Computed values

the gas-phase dissociative ionization e⁻ + WCl5(OiPr) → WCl5⁺ + OiPr + 2 e⁻
functional: r²SCAN-D4//ωB97X-D3(BJ)
remark: not checked against measurements
minimum energy thermochemically required for the reaction at 0 K: 11.42 eV

polar orthorhombic (Pca21) ZrO2 with Fe on 6.25% of the cation sites and compensating vacancies on 1.56% of the O sites, stress-free, one quasi-random Zr30Fe2O63 cell, single domain, axis 1 the long one and 3 along the polarization as counted from fluorite
functional: DFT (PBEsol)
remark: not checked against measurements
piezoelectric modulus e33: -1.24 C/m²
piezoelectric modulus e31: -1.36 C/m²
piezoelectric modulus e32: -1.71 C/m²
piezoelectric modulus e15: -0.20 C/m²
piezoelectric modulus e24: 0.85 C/m²

hexagonal lanthana in #164, Mn at the La position, overall spin moment 3 μB when the defect charge is +1, 4 μB when it is 0, metastable arrangement when it is 0
functional: DFT (r2SCAN)
remark: one charge is never the lowest (negative U); the host also self-traps holes; such barriers missed their lab check, and real ones can be far lower
Eb (Marcus), hole capture, q = 0: 0.00 eV

Be-substituted wurtzite Al0.75Sc0.25N, 12.5% on cation sites, with 4.17% of N sites vacant to compensate, zero stress, one Al30Sc12Be6N46 special quasirandom structure (SQS)
functional: hybrid DFT (HSE06)
remark: this method missed its lab check
calculated band gap (counting any defect levels): 3.44 eV

antipolar orthorhombic Pbca Hf0.5Zr0.5O2 with a barium cation fraction of 3.12% and a compensating oxygen-vacancy concentration of 1.56% of O sites, zero stress, one Zr16Hf15BaO63 special quasirandom structure (SQS)
functional: DFT (r2SCAN)
remark: not checked against measurements
energy relative to the polar o-phase (Pca2_1): -14.5 meV per formula unit

nitrogen incorporated in place of oxygen in a low-density amorphous InGaZnO4 network (mass density 5.53 g/cm³), O site, original bond lengths Zn–O 1.82 Å, Ga–O 1.90 Å, In–O 2.21 and 2.49 Å
functional: DFT (r2SCAN)
remark: a learned potential made the glass; not checked against measurements, and a related check on crystals missed; a single hole may be bound too weakly; one site in one model; the holes would rather be in the valence band
correlation energy U including structural relaxation: 0.68 eV

trigonal tantalum hemicarbide in #164, Co at the C position
functional: DFT (r2SCAN)
remark: not checked against measurements
dissolution energy of Co with bulk Co and diamond as reference states: 6.08 eV

orthorhombic yttrium monosilicide in #63, C at the Si position
functional: DFT (r2SCAN)
remark: another form has nearly the same energy
relaxation volume in a 192-site supercell: -9.6 Å3
minimum interatomic distance between the defect atom and Si: 2.05 Å
distance of the C defect atom from the centre of its site: 0.62 Å
Bader charge on the C point-defect atom: -2.08 e

Cl-covered Si0.5Ge0.5(100) surface (2×1, 1 Cl on each dimer atom), etch step (*Ge)SiCl3 → *GeCl + SiCl2(g) (SiCl2 leaving; once the site has reacted with 2 Cl2), at the Si that starts bonded to Cl at 2.07, Cl at 2.07, Cl at 2.08, Cl at 2.69 and Ge at 2.55 Å, whose 2.07 Å bond breaks, whose 2.55 Å bond breaks, 1.22 nm² cell
functional: r²SCAN+rVV10
remark: includes the strain of a crowded layer; one random arrangement of the alloy
Ge-Cl distance at the transition state (a bond that the reaction forms): 2.36 Å
silicon–chlorine separation in the transition state for the bond that breaks: 3.27 Å
silicon–germanium separation in the transition state for the bond that breaks: 3.07 Å

a-In–Ga–Zn–O with cation ratio In:Ga:Zn = 1:3:2, O atom (bonded to 2 Ga and 2 Zn; 3.12 Å from the defect) at an O vacancy holding one H (charge +1; as H on metal; the missing O was bonded to 1 In and 3 Ga; nearest metals Ga at 1.6 Å, Ga at 2.3 Å, In at 2.4 Å, Ga at 2.5 Å and Ga at 3.1 Å)
functional: HSE06 on r²SCAN geometries
remark: such values missed their lab check; a learned potential made the glass
C_Q(¹⁷O): 3.98 MHz

Pca2₁ Hf0.5Zr0.5O2 with 6.25% Ga on cation sites and 3.12% F on anion sites, stress-free, one Hf15Zr15Ga2O62F2 SQS, monodomain, 1 = long axis, 3 = polarization direction with fluorite as the nonpolar reference
functional: DFT-LDA
remark: not checked against measurements
d33 piezoelectric coefficient: -2.7 pm/V
d31 piezoelectric coefficient: -2.9 pm/V
d32 piezoelectric coefficient: -2.0 pm/V
d15 piezoelectric coefficient: -4.8 pm/V
d24 piezoelectric coefficient: 9.7 pm/V
d33,f (clamped film, along c): -4.25 pm/V

interstitial oxygen in amorphous indium gallium zinc oxide (In:Ga:Zn = 2:1:3), at a site where it rests at charge 0 as a peroxide ion, with O bonded to Ga at 1.91 Å, In at 2.38 Å, and O bonded to Zn at 2.01 Å, Zn at 2.02 Å, Zn at 2.15 Å, Fermi level at the conduction band minimum, against ½O2
functional: DFT (r2SCAN)
remark: a learned potential made the glass; not checked against measurements, and a related check on crystals missed; a single hole may be bound too weakly; one site in one model; includes a lasting rearrangement of the glass
energy of formation for charge state -1: 0.25 eV

(001)-oriented polar orthorhombic HfO2 (space group Pca2_1) between short-circuited molybdenum-terminated MoN(0001) electrodes, 8 cation layers thick, NiAs-type MoN strained to match the film, single domain with abrupt interfaces, polarization relative to cubic fluorite, layers numbered along the polarization direction
functional: r²SCAN+rVV10
remark: not checked against measurements; the electrode is strained by up to 5.7%
average Bader charge of the cations in cation plane 1: 2.40 e
average Bader charge of the cations in cation plane 2: 2.65 e
average Bader charge of the cations in cation plane 3: 2.65 e
average Bader charge of the cations in cation plane 4: 2.65 e
average Bader charge of the cations in cation plane 5: 2.65 e
average Bader charge of the cations in cation plane 6: 2.66 e

F dopant at the O site of amorphous In-Zn-O with cation ratio In:Zn = 2:1, for EF at the conduction band minimum and ½F2 and ½O2 reservoirs, at the oxygen site formerly bound to indium at 2.05, 2.11 and 2.13 Å
functional: DFT (r2SCAN)
remark: a learned potential made the glass; not checked against measurements; one site in one model; in a larger cell the conduction band may take its electrons
energy of formation for charge state -1: -0.07 eV

freestanding (001)-oriented HfO2 thin film 6 cation layers thick, cut from the ferroelectric orthorhombic Pca2_1 phase, polar axis c, with 2 × (OH⁻ added on the positive face and H⁺ added on the negative face) per 26 Å² cell, faces named by its polarization as cut
functional: r²SCAN+rVV10
remark: not checked against measurements; the film left that phase as it relaxed, and what it became depends on the search
average metal–oxygen bond distance for O bonded to 2 cations at the positively poled surface: 1.99 Å
average Bader charge of O_2c on the P+ surface: -1.27 e
average metal–oxygen bond distance for O bonded to 3 cations at the positively poled surface: 2.10 Å
average Bader charge of O_3c on the P+ surface: -1.32 e
⟨d(M–OH)⟩ for μ_2-OH on the P+ face: 2.17 Å
Bader charge averaged over OH species bonded to 2 cations at the surface with positive bound charge: -0.67 e

amorphous In-Ga-Zn oxide (In:Ga:Zn = 1:3:6), Ga atom (bonded to 4 O; 2.46 Å from the defect) at an O vacancy holding two H (charge +2; as one H on metal and a hydroxyl; the missing O was bonded to 1 Ga and 3 Zn; nearest metals Ga at 1.7 Å, Zn at 2.0 Å, Zn at 2.1 Å, Zn at 2.4 Å and Ga at 3.3 Å)
functional: DFT (r2SCAN)
remark: not checked against measurements; a learned potential made the glass; includes a lasting rearrangement of the glass; without the cell's charged background, about 0.2 eV higher per unit of positive charge; with the core hole its sign may differ
ΔEB(Ga 1s, initial state) with respect to the pristine-film Ga average: 0.41 eV
initial-state ΔBE(Ga 1s) vs. the same atom without the defect: 0.24 eV